Calculated properties

[DFT (r2SCAN)] 4H-SiC (P63mc) with Te on 0.781% of the Si sites (3.8×10²⁰ cm⁻³), periodic array of neutral dopants, site beside 4 C (hexagonal), at the undoped r2SCAN lattice, a competing form, moved to the site beside 4 C (quasi-cubic), site symmetry m (remark: not checked against measurements): energy relative to the preferred form with site symmetry 3m = -0.02 eV, mean nearest-neighbor distance of Te = 2.136 Å, shortest nearest-neighbor distance of Te = 2.108 Å, longest nearest-neighbor distance of Te = 2.222 Å, displacement of Te from the lattice site = 0.36 Å
[DFT (r2SCAN)] 4H-SiC (P63mc) with Ge on 6.25% of the Si sites (3.0×10²¹ cm⁻³), periodic array of neutral dopants, site beside 4 C (hexagonal), at the undoped r2SCAN lattice, a competing form, moved to the site beside 4 C (quasi-cubic), site symmetry 3m (remark: not checked against measurements): energy relative to the preferred form with site symmetry 3m = 0.03 eV, mean nearest-neighbor distance of Ge = 1.946 Å, shortest nearest-neighbor distance of Ge = 1.942 Å, longest nearest-neighbor distance of Ge = 1.956 Å, displacement of Ge from the lattice site = 0.01 Å
[DFT (r2SCAN)] 4H-SiC (P63mc) at a substitutional Sb doping level of 7.6×10²⁰/cm³ (1.56% of Si lattice sites), periodic array of neutral dopants, site beside 4 C (hexagonal), at the undoped r2SCAN lattice, a competing form, moved to the site beside 4 C (quasi-cubic), site symmetry 3m (remark: not checked against measurements): energy relative to the preferred form with site symmetry 3m = 0.01 eV, mean nearest-neighbor distance of Sb = 2.060 Å, shortest nearest-neighbor distance of Sb = 2.059 Å, longest nearest-neighbor distance of Sb = 2.063 Å, displacement of Sb from the lattice site = 0.01 Å
[DFT (r2SCAN)] Ge-doped 4H-SiC (P6₃mc, 1.3×10²¹ cm⁻³, 2.78% of Si sites substituted), periodic array of neutral dopants, site beside 4 C (hexagonal), at the undoped r2SCAN lattice, a competing form, moved to the site beside 4 C (quasi-cubic), site symmetry 3m (remark: not checked against measurements): energy relative to the preferred form with site symmetry 3m = 0.03 eV, mean nearest-neighbor distance of Ge = 1.953 Å, shortest nearest-neighbor distance of Ge = 1.951 Å, longest nearest-neighbor distance of Ge = 1.957 Å, displacement of Ge from the lattice site = 0.01 Å
[DFT (r2SCAN)] 4H-SiC (P63mc) with Ga on 1.56% of the C sites (7.6×10²⁰ cm⁻³), periodic array of neutral dopants, site beside 4 Si (hexagonal), at the undoped r2SCAN lattice, a competing form, moved to the site beside 4 Si (quasi-cubic), site symmetry 3m (remark: not checked against measurements): energy relative to the preferred form with site symmetry 3m = 0.01 eV, mean nearest-neighbor distance of Ga = 2.165 Å, shortest nearest-neighbor distance of Ga = 2.140 Å, longest nearest-neighbor distance of Ga = 2.173 Å, displacement of Ga from the lattice site = 0.04 Å, magnetic moment per dopant = 1 μB